[DFT (r2SCAN)] ZnAl4 (R-3m): volume = 15.7 Å³ per atom